Calculated properties

Compound & Symmetry & System & Functional & Remark & Result \\
\hline
the gas-phase reaction ZnMe(NEtMe) → ZnMe(NHMe) + C2H4 & - & - & PBE0-D3(BJ) & not checked against measurements & molar enthalpy of reaction, Δ_rH_m, at 298 K 96.5 kJ/mol; entropy of reaction, ΔS$_{rxn}$ (T = 298 K, P = 1 bar) 172 J/(mol K) \\
amorphous InGaZnO$_{4}$ quenched at 270 K/ps & - & O atom (bonded to 1 In, 1 Ga and 1 Zn; to 2 In, 1 Ga and 1 Zn without the defect; 3.29 Å from the defect) at an O vacancy holding two H (charge 0; as two H on metals; the missing O was bonded to 2 In and 2 Zn; nearest metals Zn at 1.8 Å, Zn at 2.0 Å, In at 2.2 Å, Ga at 3.4 Å and Ga at 3.5 Å) & DFT (r2SCAN) & such values missed their lab check; a learned potential made the glass; includes a lasting rearrangement of the glass & ¹⁷O quadrupolar coupling constant C_Q 4.44 MHz; η (EFG) 0.38 \\
vacant O site near the boundary between non-crystalline HfO$_{2}$ and non-crystalline InGaZnO$_{4}$ & - & interface 1, depth 0.8 Å into a-HfO$_{2}$, CN(Ga) = 1, CN(Hf) = 2, CN(Zn) = 1 & hybrid DFT (HSE06) & one site in one model; one charge is only metastable; a nearby site is lower; a lower state of another sort isn't counted; includes a wider rearrangement of the stack; not converged with the cell's size; a lower structure may be missing; this method missed its lab check & thermodynamic transition level ε(+2/0) relative to the valence band maximum of amorphous HfO$_{2}$ 3.62 eV; separation between the amorphous HfO$_{2}$ conduction-band edge and the +2/0 trap level, E$_{C}$ − E$_{t}$ 1.94 eV \\
polar Pca2_1 Hf$_{0.5}$Zr$_{0.5}$O$_{2}$(001) slab between the Ti faces of two TiN(111) electrodes shorted together & - & 8 cation planes thick, ordered alloy, rock-salt TiN strained to fit the film, abrupt single-domain model, polarization counted from cubic fluorite, with Ti in place of all the outermost cations at its top interface, polarized toward the top interface, planes counted from the interface that the polarization points away from & r²SCAN+rVV10 & not checked against measurements; the film became distorted at an interface & DOS at the Fermi level in cation layer 1 0.22 per eV per cation; DOS at the Fermi level in cation layer 2 0.013 per eV per cation; DOS at the Fermi level in cation layer 3 0.0018 per eV per cation; DOS at the Fermi level in cation layer 4 0.00041 per eV per cation; DOS at the Fermi level in cation layer 5 0.0016 per eV per cation; DOS at the Fermi level in cation layer 6 0.029 per eV per cation \\
trigonal YOF & - & $\mathrm{B_{O}}$ & DFT (r2SCAN) & this charge state isn't settled & minimum B–O interatomic distance in charge state +5 1.35 Å; B off-site displacement, q = +5 1.06 Å; minimum B–O interatomic distance in charge state +3 1.41 Å; B off-site displacement, q = +3 1.10 Å; minimum B–O interatomic distance in charge state +1 1.46 Å; B off-site displacement, q = +1 0.65 Å \\
4H-SiC & P6$_{3}$mc, hexagonal & $\mathrm{Cl_{C}}$-$\mathrm{H_{i}}$, 4H polytype, charge +1, spin 1/2, on the quasi-cubic site of C, about C1 symmetry, nucleus: Si with 4 C at 1.89 to 1.90 Å and 1 Si at 2.61 Å, 2.61 Å from the atom with the most spin & hybrid DFT (HSE06) & the isotropic part lacks core polarization & smallest-magnitude principal value of the ²⁹Si hyperfine tensor -24.6 MHz; ²⁹Si principal hyperfine coupling constant (intermediate in magnitude) -24.8 MHz; ²⁹Si principal hyperfine coupling constant of largest magnitude -31.2 MHz \\
Si & - & $\mathrm{Ge_{Si}}$-$\mathrm{C_{i}}$, charge +1, spin 1/2, about Cs symmetry, nucleus: Si with 4 Si at 2.34 to 2.36 Å, 3.28 Å from the atom with the most spin, mean of 2 alike & hybrid DFT (HSE06) & sensitive to the k-mesh; rough, as it's sensitive to the k-mesh; the isotropic part lacks core polarization & A$_{iso}$(²⁹Si) -26.9 MHz; anisotropic part b of the silicon-29 hyperfine interaction (where A∥ = a + 2b) -5.01 MHz \\
loss of one H atom from adsorbed CH$_{3}$C to the Ru(10-11) surface, leaving CH$_{2}$C* and H* & - & - & rev-vdW-DF2 & this method missed its lab check & energy barrier for the surface reaction from the adsorbed initial state 0.61 eV \\
wurtzite GaN with La on 4.17% of the cation sites & - & stress-free, one quasi-random Ga46La2N48 cell & DFT (r2SCAN) & not checked against measurements & v$_{L}$ along c at constant D 7.76 km s⁻¹ \\
bare W(110) slab & - & reaction [C2H5O]* + HfCp(NMe2)3 → NMe2* + [C2H5O]Hf(C5H5)(NMe2)2 (HfCp(NMe2)3 = (cyclopentadienyl)tris(dimethylamido)hafnium) at a full inhibitor layer of ethanol (bound by EtOH → C2H5O* + ½ H2; 6.7 per nm²), 10 Pa gas pressure, 1.48 nm² cell & transition-state theory on optB88-vdW//r²SCAN+rVV10 & not checked against measurements; an inhibitor lifts off the surface, over an unknown barrier; from a constrained structure, not a true saddle; with estimated vibrations & decadic logarithm of the rate coefficient in s⁻¹ for reaction out of the adsorbed state at 250 °C -37.1 \\
polar o-phase of ZrO$_{2}$ (Pca2_1) with Sn substituting 6.25% of the cations and 3.12% of the O sites left vacant without charge compensation & - & fully relaxed (zero stress), one Zr$_{30}$Sn$_{2}$O$_{62}$ SQS realization, single ferroelectric domain, Voigt axes 1 ∥ long lattice vector and 3 ∥ P counted from fluorite & DFT-LDA & not checked against measurements & elastic modulus C44 78 GPa; elastic modulus C55 84 GPa; elastic modulus C66 108 GPa \\
HfO$_{2}$ film on the Ge(001) substrate & - & Ge atom (bonded to 2 O at 1.76 to 1.82 Å and 2 Ge at 2.41 to 2.52 Å; 0.5 Å into the Ge from the interface) in a stack & r²SCAN ΔSCF on HSE06 geometries & atoms' shifts narrowly missed their lab check; one small model of the interface & ΔE$_{B}$(Ge 2p) referenced to the average line position inside the germanium 0.82 eV \\
Ag_6 cluster on hydroxylated α-Al$_{2}$O$_{3}$(0001) with 15.3 bridging OH groups per nm² & - & unreacted with the surface & HSE06+D3(BJ)//r²SCAN+rVV10 & the same calculation in r2SCAN+rVV10 missed its lab check; the flat form isn't level & energy of the heaped or upright form less the flat-lying form 0.10 eV \\
Gd-doped wurtzite AlN with Gd on 16.7% of cation sites & - & (0001)-oriented film at +2% biaxial strain, single Al$_{40}$Gd$_{8}$N$_{48}$ special quasirandom structure & DFT (r2SCAN) & the same calculation in r2SCAN+rVV10 missed its lab check & high-frequency dielectric constant perpendicular to the c axis 4.86; extraordinary component of the high-frequency dielectric tensor, E ∥ c 4.96 \\
Os-rich (2 1 0) antiphase boundary with displacement vector 1/2[1 -1 1] in CsCl-type OsAl & - & - & RPBE & not checked against measurements & specific energy of the antiphase boundary, referenced to an elemental aluminum reservoir 1.003 J m⁻² \\
adsorbed copper cluster of 5 atoms on clean InP(110) & - & lowest-energy structure found, unreacted with the surface & r²SCAN+rVV10 & this method missed its lab check; an atom lies within the surface; may include a change of the surface itself; includes the cost of raising sunken adatoms to the surface; rests on an intact structure that is metastable against reacting with the surface & cluster binding energy per atom vs. separated adatoms on the surface (positive = bound) 0.50 eV; dissociation energy for loss of one atom as an isolated adatom 0.35 eV \\
α-cristobalite SiO$_{2}$(101) surface with 4.9 single silanol groups per nm² & - & band of the antisymmetric N-C stretch of CH3 bonded to N (mixed with the rock of CH3 bonded to N; bend of OH bonded to Si; the lower in wavenumber of 2 such; one mode per cell) at the reacting site before the step O-Hf(C5H5)(NMe2)2* → O-HfH(C5H5)(NMe2)* + MeN=CH2 (earlier: HfCp(NMe2)3 binds at O-H and loses NMe2 as HNMe2), slab model with a cell area of 1.6 nm² & DFT (PBEsol) & such values missed their lab check in r2SCAN+rVV10 & ν̃_harm 1130 cm^-1 \\
MoCl* + H* → Mo* + HCl* on Mo$_{3}$Si (110), Si-terminated surface & - & - & r²SCAN+rVV10//rev-vdW-DF2 & the same calculation in rev-vdW-DF2 missed its lab check & E$_{act}$ vs. separately adsorbed reactants 1.92 eV \\
Cu(P(CH3)3)Cp adsorbed on Cu(111) & - & - & detailed balance with unit sticking on r²SCAN+rVV10//rev-vdW-DF2 & the same calculation in rev-vdW-DF2 missed its lab check on binding energies & common logarithm of the desorption rate coefficient k$_{des}$ in s⁻¹ at 200 °C 1.8; common logarithm of the desorption rate coefficient k$_{des}$ in s⁻¹ at 300 °C 4.5; common logarithm of the desorption rate coefficient k$_{des}$ in s⁻¹ at 400 °C 6.4 \\
gas-phase dissociation AlCl3(OH2)⁻ (in loosely held pieces) → AlCl2(OH2)⁻ (as loosely held pieces) + Cl & - & - & ωB97M-V//ωB97X-D3(BJ) & not checked against measurements & dissociation energy at 0 K 4.09 eV \\
Y-doped wurtzite AlN with Y on 50% of cation sites & - & unstressed, one Al$_{24}$Y$_{24}$N$_{48}$ SQS, uniform polarity inversion across the flat-layer hexagonal state & HSE06 on r²SCAN+rVV10 geometries & not checked against measurements & polarization reversal barrier 140.5 meV per formula unit \\
dissociative electron attachment to gas-phase SnF$_{2}$(NH$_{2}$)$_{2}$ forming NH$_{2}$⁻ and SnF$_{2}$(NH$_{2}$) & - & - & PBE0-D3(BJ)//ωB97X-D3(BJ) & not checked against measurements & reaction threshold energy from thermochemistry at 0 K 2.39 eV \\
beta-Si$_{3}$N$_{4}$ & P6$_{3}$/m, hexagonal & $\mathrm{B_{Si}}$-$\mathrm{H_{i}}$, net magnetization 1 μB (q = -1), 0 μB (q = -2), metastable geometry for q = -2 & DD-r²SCAN & one charge is never the lowest (negative U); it has rearranged away from the named sites; the pair isn't bound at some charges; one vibration describes it poorly; from an extrapolated curve; such barriers missed their lab check, and real ones can be far lower & hole capture barrier E$_{b}$ (classical, CCD, initial charge state q = -2) 1.42 eV \\
amorphous In-Ga-Zn oxide (In:Ga:Zn = 2:3:1) & - & In atom (bonded to 6 O; 3.58 Å from the defect) at interstitial H (charge -1; as H on metal; nearest metals In at 1.8 Å, In at 2.1 Å, Ga at 2.9 Å, In at 3.0 Å and Ga at 3.4 Å) & DFT (r2SCAN) & such values missed their lab check, which had only other elements; a learned potential made the glass; usually not the lowest form at this charge & ¹¹⁵In quadrupolar coupling constant C_Q -282 MHz; η (EFG) 0.40 \\
diamond-cubic Ge & Fd-3m & Ag on Ge's site & hybrid DFT (HSE06) & an unsure finite-size correction; unreliable, as a larger cell changes the relaxation energy greatly; this method missed its lab check on levels & average phonon energy ⟨ħω⟩ for electron trapping at a defect of charge 0 23 meV \\
CuAl$_{2}$ & I4/mcm, tetragonal & carbon trapped by the copper vacancy, nearest neighbors of C: 5 Al & r²SCAN+rVV10 on rescaled r²SCAN geometries & not checked against measurements & binding energy of interstitial carbon to the vacancy excluding ZPE (positive for attraction) 0.41 eV; C–vacancy binding energy (relative to interstitial C, positive for attraction, with r2SCAN ZPE correction) 0.41 eV \\
Si–O bond scission in aqueous Si(OH)$_{3}$-OSi(OH)$_{3}$, a molecular model of SiO$_{2}$, by H2O with the aid of NH$_{3}$ & - & plus 3 explicit H2O, etchant conc. 1 M, proceeding associatively & r²SCAN-D4/SMD//B3LYP-D4 & this method missed its lab check & G(reactant complex) − G(separated reactants) at 25 °C -16.2 kJ/mol; ΔG at 25 °C from the separated reactants to the first transition state (Si–O bond formation with hydrogen transfer) 33.6 kJ/mol; ΔG(INT) vs. separated reactants (adduct, 25 °C) 24.4 kJ/mol; G(TS2) − G(separated reactants) for the Si–O bond-breaking step at 25 °C 44.5 kJ/mol; Gibbs free energy of the product complex relative to the separated reactants at 25 °C 1.4 kJ/mol \\
aqueous cleavage of the Ge-Si bond of Ge(OSiH3)3-SiH3 (a cluster model of SiGe under its native oxide) by HF & - & 3 additional H2O treated explicitly, etchant at 1 mol dm⁻³, associative route as a second alternative to the lowest found & ωB97M-V/SMD//B3LYP-D4 & this method missed its lab check; ωB97M-V's barriers for Ge and SiGe are far above those from measured etch rates & Gibbs free energy of activation ΔG‡ at 25 °C for the greatest climb from the reactants or any previously reached minimum 201.7 kJ/mol \\
freestanding (011)-oriented Hf$_{0.5}$Zr$_{0.5}$O$_{2}$ thin film 8 cation layers thick, cut from the ferroelectric orthorhombic Pca2_1 phase & - & polar axis [001], Hf planes alternating with Zr planes, O → 2 F substitution at a coverage of 2 per 37 Å² on each surface & r²SCAN+rVV10 & not checked against measurements & polar displacement at the film centre normalised to bulk, projected on the bulk polarisation direction 65 %; magnitude of the in-plane cation–anion polar displacement at the film center 0.196 Å; cation off-centering with respect to the anion sublattice in the middle of the film, toward the positive face 0.069 Å \\
SiH$_{2}$Cl$_{2}$ on clean Ti(0001) & - & coverage 0.84 per nm², reacted: split into SiH (on Ti), H (on Ti) and 2 × Cl (on Ti), 1 Si-H and 2 Si-Cl bonds opened & rev-vdW-DF2 & the same calculation in r2SCAN+rVV10 missed its lab check; the program warned about an electronic state & reactive chemisorption energy, gas-phase reference (negative = exothermic) -6.47 eV \\
amorphous TiO$_{2}$ with 4.1 OH per 100 Å² of surface & - & HfCl4 adsorbed on a full inhibitor layer of aniline (bound by aniline + OH* → C6H6N* + H2O; 2.7 per nm²), less one molecule per cell,, 1.46 nm² periodic slab model & r²SCAN+rVV10 & one patch of a glass that a learned potential made & d$_{min}$(Cl_molecule–Ti_surface) 2.58 Å; shortest Hf–N distance between the molecule and an inhibitor (Hf in the molecule, N in the inhibitor) 2.30 Å; d$_{min}$(Hf_molecule–O_surface) 2.15 Å; z-position of the precursor Hf relative to the top heavy atom of the undisturbed layer -2.5 Å; Bader charge of the adsorbate -0.10 e \\
(-111) surface of hydroxylated monoclinic ZrO$_{2}$, 4.5 bridging OH groups per nm², following adsorption of 6.0 HCl per nm² & - & in-plane supercell area: 1.33 nm2 & r²SCAN+rVV10 & a rebuilt layer, which a real surface needn't reach & number of broken back bonds per cell 6 \\